Calculated properties

HfTi$_2$CN$_2$ (Immm) by r2SCAN => DOS within ~0.2 eV of E$_F$ 0.321 states/eV per atom
CoAl$_3$, (111) film, ca. 11 Å thick by LDA => DOS within ~0.2 eV of E$_F$ 0.464 states/eV per atom
(1 0 0)-oriented B19 IrW surface, 8.9 Å slab by PBEsol => DOS within ~0.2 eV of E$_F$ 0.800 states/eV per atom
ScTaGa2As2 (F222), (110) surface, 8.8 Å film by PBE+rVV10L => DOS within ~0.2 eV of E$_F$ 0.303 states/eV per atom
(0 0 1)-oriented WCoP surface (Pnma), 6.7 Å slab by r2SCAN+rVV10 => DOS within ~0.2 eV of E$_F$ 0.560 states/eV per atom
(11$\bar{2}$0)-oriented CSi$_2$ surface (P3m1), 8.0 Å slab by LDA => DOS within ~0.2 eV of E$_F$ 0.199 states/eV per atom
(11$\bar{2}$0)-oriented VZrHfN$_3$ surface (P3m1), 6.3 Å slab by r2SCAN (remark: doubtful) => DOS within ~0.2 eV of E$_F$ 0.530 states/eV per atom
(11$\bar{2}$0)-oriented TaP surface (P$\bar{6}$m2), 8.3 Å slab by PBE (remark: doubtful) => DOS within ~0.2 eV of E$_F$ 0.524 states/eV per atom
(10$\bar{1}$0)-oriented MoW$_2$ surface (P$\bar{3}$m1), 3.9 Å slab by PBEsol => DOS within ~0.2 eV of E$_F$ 1.019 states/eV per atom
(10$\bar{1}$0)-oriented Pd$_2$Si surface (P$\bar{6}$2m), 16.7 Å slab by LDA => DOS within ~0.2 eV of E$_F$ 0.219 states/eV per atom
(0 0 1)-oriented MnP-type NiSi surface, 5.6 Å slab by RPBE => DOS within ~0.2 eV of E$_F$ 0.640 states/eV per atom
WSi$_3$C$_4$ (P3m1) by r2SCAN+SOC => DOS within ~0.2 eV of E$_F$ 0.213 states/eV per atom